Benchmark for NiAl3 (Pnma)

Young's modulus. Calculations give 179 GPa with GGA-PBEsol and 185 GPa with r²SCAN. Measurements give 138 GPa (single crystal, whisker, along its axis, median).

Density. Calculations give 3.937 g/cm³ with GGA-PBE, 4.05 g/cm³ with r²SCAN and 4.036 g/cm³ with GGA-PBEsol. In the lab it is 3.95 g/cm³ (ε), 3.957 g/cm³ (X-ray) and 4 g/cm³.

Formation energy. Calculations give -0.4 eV/atom with PET-OMat-S (machine-learned potential), -0.424 eV/atom with SevenNet-0 (machine-learned potential), -0.415 eV/atom with GGA-PBE, -0.409 eV/atom with MACE-MPA-0 (machine-learned potential), -0.412 eV/atom with r²SCAN and -0.423 eV/atom with GGA-PBEsol. Experiment gives -36 kcal/mol, or -0.39 eV/atom (formation enthalpy, orthorhombic, 298 K) and -150.7 kJ/mol, or -0.3905 eV/atom (formation enthalpy, ε).

Resistivity at 300 K. Calculations give 14 μΩ cm with r²SCAN. Experiment gives 28.8 μΩ cm (298 K, printed as conductivity).

Band gap. Calculations give 0.00 eV with BEEF-vdW, 0.00 eV with GGA-PBEsol, 0.00 eV with optB88-vdW, 0.00 eV with GGA-PBE and 0.00 eV with r²SCAN. Measurements give 0 eV (metallic, no gap).